Crystal  Space group  Case  measured  Theory  Remark  E$_{form}$ [eV atom⁻¹]
ScGeBi3Te7  P3m1  -  -  rev-vdW-DF2  -  -0.40
TiSiC$_2$  #160  -  -  LDA  doubtful: it includes the strain energy of another functional's geometry  -0.05
Au$_2$PbSnO$_4$  #164  -  -  rSCAN  doubtful: it includes the strain energy of another functional's geometry  -0.75
AuAlI$_4$  #166  -  -  LDA  -  -0.61
Zr$_3$NbN$_4$  #187  -  -  r²SCAN  -  -1.77
WZrS$_4$  #82  -  -  GGA-PBEsol  -  -0.73
YGaO$_3$  #12  -  -  GGA-PBE  -  -2.60
BaCaHf$_2$O$_6$  #123  -  -  r²SCAN  -  -3.57
KMgBi  #129  -  -  PBEsol+SOC  -  -0.48
GeCr$_2$SiS$_6$  #146  -  -  revPBE  not the ground state; doubtful: it includes the strain energy of another functional's geometry  -0.48
HfW$_2$CN$_2$  #156  -  -  GGA-PBEsol  -  -0.53
NbMoC2  P4/mmm  -  -  PET-MAD-S 1.6 (machine-learned potential)  -  -0.28
Ga2ScInN4  R3m  -  -  PET-MAD-S 1.6+D3(BJ) (machine-learned potential)  -  -0.68
Ru$_3$NiSi$_4$  #6  -  -  GGA-PBEsol  -  -0.63
strontium titanium oxide (SrTiO$_3$)  #38  -  SrTiO3 (Pm-3m): formation enthalpy -1672.4 kJ/mol (298 K)  SevenNet-0+D3(BJ) (machine-learned potential)  -  -3.28
Cs2PbClF6  Fm-3m  -  -  r²SCAN  -  -2.18
ZrPtS4  P3m1  -  -  MACE-MPA-0+D3(BJ) (machine-learned potential)  -  -1.02
Ni$_3$Fe  #166  -  -  GGA-PBE  -  -0.01
CuBiTeCl$_2$  #63  -  -  MACE-MPA-0+D3(BJ) (machine-learned potential)  -  -0.56
Au$_4$NiAgSn$_6$  #156  -  -  PET-OMat-S (machine-learned potential)  -  -0.17
ZrTi3Si4  Pmc21  Pmc21 order with 40% unlike pairs  -  GGA-PBE  doubtful: it includes the strain energy of another functional's geometry  -0.79
Pb$_2$LaTaO$_6$  #25  -  -  LAK  doubtful: it includes the strain energy of another functional's geometry  -2.61
scandium aluminate (ScAlO$_3$)  #155  -  -  SevenNet-0 (machine-learned potential)  -  -3.24
W$_4$SSe$_7$  #156  -  -  optB88-vdW  -  -0.60
W$_2$PtNi  #47  -  -  GGA-PBEsol  -  -0.08
GaSb3Te6  -  sheet  -  PET-OMAD-S (machine-learned potential)  -  -0.10
CaPbSn$_2$O$_6$  #25  -  -  WC  doubtful: it includes the strain energy of another functional's geometry  -1.86
Pb$_7$GeO$_8$  #8  -  -  SevenNet-l3i5 (machine-learned potential)  doubtful: it includes the strain energy of another functional's geometry  -1.06
Na$_3$RbF$_4$  #74  Imma order with 50% unlike pairs  -  SevenNet-0 (machine-learned potential)  -  -2.56
dicalcium nitride (Ca$_2$N)  #166  -  -  rev-vdW-DF2  -  -0.90
Sr2HfSnO6  P4/mmm  -  -  GGA-PBEsol  -  -2.84
Sr$_5$Cl$_2$Br$_8$  #85  -  -  GGA-PBEsol  -  -2.36